| Formula | System | Functional | Remark | ZFS parameter D (spin-spin only) [MHz] | Unsigned ZFS E value (electron spin dipolar term only) [MHz] |
|---|---|---|---|---|---|
| 4H-SiC | Mg incorporated on the Si sublattice adjacent to N incorporated on the C sublattice, 4H polytype, charge +1, spin 1, on the hexagonal site of C and the quasi-cubic site of Si, about Cs symmetry | DD-PBE0 on HSE06 geometries | such values missed their lab check; not corrected for spin contamination | 1370 | 159 |